With r²SCAN, we obtain for an interfacial Si dangling bond with two Si and one O neighbours at SiO₂ on Si₀.₇₅Ge₀.₂₅(001) coherently strained to Si (0.7 Å into the Si0.75Ge0.25 from interface 2, total charge 0, reaction: Si-H + H′2 → Si-H′ + HH′) (remark: one path at one site in one model; the products have a lower arrangement; the same calculation in HSE06 missed its lab check) a ΔE of the final state (reference: passivated site alone at q = 0 and free H₂) of 0.87 eV.

Calculations on a dangling bond on an N atom bonded to two Si and one Ga, near Si₃N₄/polar-Al₀.₂₅Ga₀.₇₅N interfaces (1.1 Å into the amorphous Si3N4 from interface 1, the metal face, (0001), of Al0.25Ga0.75N against Si3N4, total charge 0, reaction: N-H + H′2 → N-H′ + HH′) with r²SCAN (remark: one path at one site in one model; an end point may not be fully relaxed; not checked against measurements) yield a ΔE of the final state (reference: passivated site alone at q = 0 and free H₂) of 1.74 eV.

Calculations on silicon dangling bond with two Si neighbors and one O neighbor, near the interface between Si(001) and HfO₂ (0.6 Å into the Si from interface 2, the lower (001) face of Si against HfO2, total charge 0, reaction: Si-H + H′2 → Si-H′ + HH′) with r²SCAN+rVV10 (remark: one path at one site in one model; the products have a lower arrangement; the same calculation in HSE06 missed its lab check) yield a ΔE of the final state (reference: passivated site alone at q = 0 and free H₂) of 0.72 eV.

Calculations on a Ge DB backed by three O atoms near the Ge(001)/GeO₂ interface (3.7 Å into the amorphous GeO2 from interface 2, total charge 0, reaction: Ge-H + H′2 → Ge-H′ + HH′) with RPBE (remark: one path at one site in one model; the products have a lower arrangement; not checked against measurements) yield a ΔE of the final state (reference: passivated site alone at q = 0 and free H₂) of 0.62 eV.

With RPBE, we obtain for a dangling bond on an N atom bonded to two Si and one Ga, near Si₃N₄/polar-GaN interfaces (1.3 Å into the amorphous Si3N4 from interface 1, the Ga face, (0001), of GaN against Si3N4, total charge 0, reaction: N-H + H′2 → N-H′ + HH′) (remark: one path at one site in one model; an end point may not be fully relaxed; the path dips below its end; not checked against measurements) a ΔE of the final state (reference: passivated site alone at q = 0 and free H₂) of 1.53 eV.

Calculations on a Ga DB backed by three N atoms near the interface of SiO₂ with the polar faces of GaN (0.7 Å into the GaN from interface 1, the Ga face, (0001), of GaN against SiO2, total charge 0, reaction: Ga-H + H′2 → Ga-H′ + HH′) with r²SCAN (remark: one path at one site in one model; an end point may not be fully relaxed; the path dips below its end; not checked against measurements) yield a ΔE of the final state (reference: passivated site alone at q = 0 and free H₂) of 0.06 eV.